DFT results

Meep, on r²SCAN run on CaF2-type PtGa2 finished: wire-grid polarizer extinction ratio at 193 nm = 19.2 dB, wire-grid polarizer transmittance at 193 nm = 27 %
r2SCAN run on tetragonal ScZrN2 in P4/mmm finished: E_form = -2.11 eV per atom
r2SCAN run on rhombohedral Pt3Cd2In2 in R-3m finished: E_form = -0.49 eV per atom
r²SCAN+rVV10, for the best-conducting or the mean polarisation run on rhombohedral Li3YIn4 in R-3m finished: energy of the first plasmon for the polarisation of highest conductivity or averaged over polarisations = 11.89 eV
r2SCAN run on Gd2S3-type Y2O3 in Pnma finished: r2SCAN high-frequency relative permittivity = 4.39 [experimental value: Y2O3 (Ia-3): electronic permittivity = 3.64]
phonons at Γ and the response to a field (r²SCAN+rVV10) run on orthorhombic HgGa4As4Se in Imm2, temperature: 600, bands: hse06, carriers: electrons, doping: 19 finished: AMSET input static dielectric constant ε_0 = 15.0, effective polar-mode energy E_po = 22 meV
r2SCAN run on triclinic Ni7PdGe8 in P-1, (01-1)-oriented surface, spin-paired calculation finished: surface energy σ = 1.39 J m⁻²
r2SCAN run on ThCr2Si2-type YIr2Si2, (105)-oriented surface finished: surface energy σ = 1.90 J m⁻²